Calculated properties

compound, case, theory, remark, result
Si(100)-(2×1):H with one H per dimer atom, "etch step (*Si)2(*SiH)SiH + CF3(g) → (*Si)2(*SiH)Si• + CHF3(g) (CF3• taking H), 1.18 nm² slab model", HSE06-D3(BJ)//r²SCAN+rVV10, "its k-points omit Γ, so the gap may be too wide", "calculated electronic gap of the starting thin slab model, counting surface states 2.12 eV; vacuum-aligned HOMO level of the starting slab -5.50 eV; slab LUMO energy vs. vacuum before the reaction step -3.38 eV; calculated gap between the highest occupied and lowest unoccupied levels of the thin slab at the TS, including surface states 2.05 eV; calculated E_g (thin slab with surface states, after the step, any gaseous product desorbed) 1.47 eV; vacuum-aligned highest occupied level of the product slab, free of gaseous products -5.30 eV"
α-cristobalite SiO2(101) with 4.9 single silanols per nm², "reaction O-AlCl2* + N2H4 → O-AlCl(NHNH2)* + HCl (co-reactant's ligand exchange; following O-H* + AlCl3 → O-AlCl2* + HCl; the grafted Al is bonded to one O and one OH of the surface), 1.63 nm² cell", HSE06-D3(BJ)//r²SCAN+rVV10, -, "calculated E_gap (thin slab, incl. surface states, before reaction) 7.32 eV; vacuum-referenced highest occupied level of the unreacted slab -9.05 eV; energy of the slab's lowest unoccupied state relative to the vacuum level before reaction -1.73 eV; calculated thin-slab E_g including surface states after reaction and desorption of any gaseous byproduct 5.00 eV; vacuum-aligned highest occupied eigenvalue of the slab in the final state without any gas-phase product -6.33 eV; slab ε_LUMO referenced to the vacuum level (after the step, any evolved gas removed) -1.33 eV"
β-Si3N4(0001) (clean surface), "etch step *NH2 + *NH → *N + NH3(g) (NH3 forming from NH2 and a neighbouring NH; once the site has reacted with 3 HBr), 1.50 nm² slab model", HSE06-D3(BJ)//r²SCAN+rVV10, "the surface is metastable, as it has a lower form", "calculated gap between the highest occupied and lowest unoccupied levels of the thin slab at the TS, including surface states 3.49 eV; calculated E_g (thin slab with surface states, after the step, any gaseous product desorbed) 2.97 eV; vacuum-aligned highest occupied level of the product slab, free of gaseous products -6.86 eV; position of the slab's lowest empty electronic level after the step and loss of any gaseous product (vacuum level set to zero) -3.89 eV"